DFT results

KFeH3 (P4/mmm) by r2SCAN => volumetric mass density 2.94 g/cm³, cohesive energy per atom 2.42 eV/atom
tetragonal RhOs2Pa3P3 (No. 109) by r2SCAN => volumetric mass density 12.62 g/cm³, cohesive energy per atom 6.70 eV/atom, DOS at EF 0.929 per eV per atom
tetragonal TlK2SbTe4 (No. 121) by r²SCAN+rVV10 => volumetric mass density 5.25 g/cm³, decomposition energy ΔEd (compound minus competing phases) 35 meV/atom, cohesive energy per atom 2.73 eV/atom
HoTh2As3 (I4/mmm) by r2SCAN => volumetric mass density 8.99 g/cm³, decomposition energy ΔEd (compound minus competing phases) 8 meV/atom, DOS at EF 0.43 per eV per atom
PmZnSbO (P4/nmm) by PBEsol => volumetric mass density 7.27 g/cm³
tetragonal Co2ZrSi2 (No. 139) by r2SCAN => volumetric mass density 6.63 g/cm³, decomposition energy ΔEd (compound minus competing phases) -57 meV/atom, cohesive energy per atom 5.64 eV/atom, DOS at EF 0.41 per eV per atom
orthorhombic Hf3SbN (No. 63) by r2SCAN => volumetric mass density 12.78 g/cm³, decomposition energy ΔEd (compound minus competing phases) 16 meV/atom, cohesive energy per atom 6.40 eV/atom, DOS at EF 0.29 per eV per atom
monoclinic Au3CoCl6 (No. 12) by r²SCAN+rVV10 => volumetric mass density 6.79 g/cm³, decomposition energy ΔEd (compound minus competing phases) 36 meV/atom, cohesive energy per atom 2.97 eV/atom
tetragonal Ni2FeCr (No. 131) by r2SCAN => volumetric mass density 8.18 g/cm³, decomposition energy ΔEd (compound minus competing phases) 92 meV/atom, cohesive energy per atom 4.36 eV/atom, DOS at EF 0.69 per eV per atom
orthorhombic GdLaLiSbTe2 (No. 63) by r2SCAN => volumetric mass density 6.29 g/cm³, decomposition energy ΔEd (compound minus competing phases) 72 meV/atom, cohesive energy per atom 4.23 eV/atom
monoclinic NbBa7Si2N9 (No. 11) by r2SCAN => volumetric mass density 5.67 g/cm³, decomposition energy ΔEd (compound minus competing phases) 45 meV/atom, cohesive energy per atom 4.95 eV/atom
orthorhombic Ga3CdLiSb4 (No. 23) by r²SCAN+rVV10 => volumetric mass density 5.54 g/cm³, decomposition energy ΔEd (compound minus competing phases) 62 meV/atom, cohesive energy per atom 2.81 eV/atom
rhombohedral ReMnBa2O6 (No. 166) by r2SCAN => volumetric mass density 7.33 g/cm³, decomposition energy ΔEd (compound minus competing phases) 32 meV/atom, cohesive energy per atom 5.67 eV/atom, DOS at EF 0.28 per eV per atom
Y2MnFeO6 (P21/c) by r2SCAN => volumetric mass density 5.71 g/cm³, DOS at EF 0.035 per eV per atom
Fr3SnBr5 (C2/c) by r²SCAN+rVV10 => volumetric mass density 5.11 g/cm³, decomposition energy ΔEd (compound minus competing phases) 9 meV/atom
monoclinic NbMgNa3O5 (No. 5) by r2SCAN => volumetric mass density 3.91 g/cm³, decomposition energy ΔEd (compound minus competing phases) 28 meV/atom, cohesive energy per atom 5.07 eV/atom